We ran r2SCAN on HfS2 (Pbca) and found that its calculated band-gap energy is 1.57 eV. Experimentally, HfS2 (phase not stated) has a band gap of 1.96 eV (single crystal, 298 K, indirect, E perpendicular to c, optical transmission). We ran r2SCAN on NaZnBN2 (I-4m2, #119) and found that its volume per atom is 14.1 Å³ per atom. We ran PBEsol on NbRh (P2/m, #10) (at 6 GPa) and found that its lowest optical-branch frequency at the BZ center (negative for an imaginary mode) is 87.25 1/cm. We ran HSE12s on SrCdZnSi2 (I-4m2) and found that its volume per atom is 21.1 Å³ per atom. We ran PET-MAD-S 1.6 (machine-learned potential) on InGa2AsSb2 (I-4m2, #119) (remark: without LO-TO splitting) and found that its highest optical phonon frequency at Γ is 237 1/cm. We ran r2SCAN on Be3ZnS2Se2 (R3m) (-1.5% biaxial strain in the (0001) plane) and found that its energy difference ΔE with respect to the unstrained lattice is 4.472 meV atom⁻¹ and its average in-plane stress (tensile positive) is -2.861 GPa. When NiPt5Cu4Ga2 (C2/m, #12) is calculated with PBEsol, the calculated band-gap energy is 0.00 eV. We ran WC on PdCu4As (F-43m) and found that its volume per atom is 13.1 Å³ per atom. We ran PET-OMat-S (machine-learned potential) on CoNi2Ga (P4/mmm, #123) (remark: without LO-TO splitting) and found that its highest optical phonon frequency at Γ is 275 1/cm. We ran HSE06 on Nb2Pd3Pt3 (C222, #21) and found that its calculated band-gap energy is 0.00 eV. When Zn4SSe2Te (Pmm2) is calculated with PET-OMAD-S (machine-learned potential), the volume per atom is 22.8 Å³ per atom. We ran r2SCAN on KNaLi2Be4SbP3 (Cm) and found that its K0 is 48 GPa. We ran PBEsol on Ga3AlN4 (I-42m, #121) (ε_[001] = -3%, uniaxial) and found that its lowest optical-branch frequency at the BZ center (negative for an imaginary mode) is 205.9 1/cm. When Mo5WH6 (P-62m) is calculated with r2SCAN-L, the enthalpy of formation is 0.02 eV per atom. We ran r2SCAN on InGa2Ge (R-3m) and found that its mean density of states in a window of roughly ±0.2 eV centred on EF is 0.415 states/eV per atom, its average vF is 11.35 10⁵ m/s, its Drude plasma energy ħω_p averaged over directions is 10.36 eV, its basal-plane Drude plasma energy ħω_p is 10.77 eV, its Drude plasma energy ħω_p along the c axis is 9.471 eV and its ρ0λ averaged over transport directions is 6.580 10⁻¹⁶ Ω m². We ran HSE06 on Na2CdSnSe2S2 (C2, #5) and found that its calculated band-gap energy is 2.67 eV. We ran PBEsol on HfZrB4 (Pmmm, #47) and found that its λep is 0.118 and its conduction-electron mean free path at 300 K is 48.99 nm. We ran PBEsol on PbCd3Te4 (Cm, #8) and found that its volume per atom is 34.2 Å³ per atom. We ran BEEF-vdW on W2VMo (Fm-3m) (on the lattice of Nb2VMo) and found that its mean density of states in a window of roughly ±0.2 eV centred on EF is 0.493 states/eV per atom and its average vF is 6.348 10⁵ m/s. We ran HSE06 on Ti2Nb2Ru (I4/mmm, #139) and found that its mean density of states in a window of roughly ±0.2 eV centred on EF is 0.834 states/eV per atom. We ran PET-OMat-S (machine-learned potential) on HfZrCuZn (P4mm, #99) and found that its Voigt–Reuss–Hill shear modulus is 30.38 GPa, its polycrystalline Young's modulus (Hill) is 83.55 GPa, its elastic tensor component C11 is 125.5 GPa, its elastic tensor component C12 is 103.5 GPa, its elastic tensor component C13 is 103.6 GPa and its elastic tensor component C33 is 131.7 GPa. We ran PET-OMat-S (machine-learned potential) on cesium bromide (P63/mmc, #194) and found that its lowest optical-branch frequency at the BZ center (negative for an imaginary mode) is 34.70 1/cm. When MnAl2Te4 (I-42m, #121) (sheared by +1.12% between the [001] and [110] axes) is calculated with HSE06, the highest Γ-point phonon frequency of the simulation cell is 372.4 1/cm, the largest single-site spin moment (m_max) is 4.611 Bohr magnetons, the energy difference ΔE with respect to the unstrained lattice is 0.219 meV atom⁻¹ and the shear stress τ is 0.196 GPa. We ran SevenNet-0 (machine-learned potential) on Cu6Zn2N (P4/mmm, #123) and found that its K0 is 109 GPa. When LaPtSi2 (R-3m, #166) is calculated with PET-OMAD-S (machine-learned potential), the K0 is 113 GPa. When Cs2AgAuTe2 (Amm2, #38) is calculated with HSE06, the calculated band-gap energy is 0.17 eV. When LaRhGe (P-6m2) (on the lattice of LaNiGe) is calculated with PBEsol, the basal-plane ρλ is 11.46 10⁻¹⁶ Ω m² and the ρλ product along [001] is 12.99 10⁻¹⁶ Ω m². When In2Al2PSb3 (R3m, #160) (ε_biax = -3% in the (0001) plane) is calculated with PET-OMat-S (machine-learned potential), the energy difference ΔE with respect to the unstrained lattice is 15.90 meV atom⁻¹ and the average in-plane stress (tensile positive) is -2.856 GPa. We ran WC on LaInTe (P4/nmm, #129) (remark: doubtful: it includes the strain energy of another functional's geometry) and found that its enthalpy of formation is -0.99 eV per atom. When CaCu2Si2N (Fmmm, #69) is calculated with PET-OMAD-S (machine-learned potential), the volume per atom is 14.5 Å³ per atom. When CaAu2 (Imma, #74) is calculated with r2SCAN+D3(BJ), the mean density of states in a window of roughly ±0.2 eV centred on EF is 0.294 states/eV per atom. We ran rev-vdW-DF2 on Sn2HfTe6 (C2/m, #12) and found that its calculated band-gap energy is 0.00 eV.